Within ωB97X-D3(BJ), the transition state of the gas-phase oxidative addition Ru(CH3)Cp(CO) + CH3CH2I → Ru(C2H5)(CH3)CpI(CO) (reaction path with 2S+1 = 1) is found to have a breaking carbon–iodine bond distance of 2.48 Å, a Mayer bond index of the breaking C···I bond of 0.62, a d(Ru–C) of the forming bond of 2.71 Å, a Mayer bond order of the forming Ru-C bond of 0.29, a d(Ru–I) of the forming bond of 2.69 Å and a Mayer bond order of the forming Ru-I bond of 0.66.

the reactant complex of the gas-phase oxidative addition Rh(EtCp) + CH3CH2I → Rh(C2H5)(EtCp)I (triplet) was studied in ωB97X-D3(BJ), where its C-I internuclear distance for the bond broken in going from reactants to products equals 2.13 Å, its Mayer bond order for the carbon–iodine bond that undergoes cleavage in the reaction equals 1.00, its d(Rh–C) for the bond formed by the reaction equals 3.69 Å, its Rh-C MBO (bond formed on reaction) equals 0.00, its d(Rh–I) for the bond formed by the reaction equals 2.60 Å and its Rh-I MBO (bond formed on reaction) equals 0.57.